{"formula": "ordered Ga0.25Al0.75Sb", "sg": "R3m", "case": "Zn-for-Al substitution (site 1 of 3), doped with 8.33% zinc", "xc": "PBE", "calculated widest gap near the Fermi level [eV]": 0.409, "calculated gap between filled and empty levels [eV]": 0.000}